LDA gives V5Ir (space group Cmmm) (+3% biaxial strain in the (100) plane) a N(E) within ~0.2 eV of E<sub>F</sub> of 0.878 states/eV per atom. SCAN predicts that calcium iridium zinc carbide (Ca<sub>2</sub>IrZnC) (space group P4/mmm) (at 20 GPa) has a N(E) within ~0.2 eV of E<sub>F</sub> of 0.415 states/eV per atom. r2SCAN predicts that Co<sub>5</sub>AlCu intermetallic (space group I4mm) (+1.6% biaxial strain in the (001) plane) has a N(E) within ~0.2 eV of E<sub>F</sub> of 0.604 states/eV per atom, a near-E<sub>F</sub> spin polarization of -54.43 % and a highest spin magnetic moment among all atomic sites of 1.920 Bohr magnetons. rev-vdW-DF2 predicts that SnV<sub>2</sub>S<sub>5</sub>Te (space group P3m1) (on the lattice of SnMo2S5Te) has a N(E) within ~0.2 eV of E<sub>F</sub> of 0.450 states/eV per atom, a near-E<sub>F</sub> spin polarization of -58.34 % and a highest spin magnetic moment among all atomic sites of 0.718 Bohr magnetons.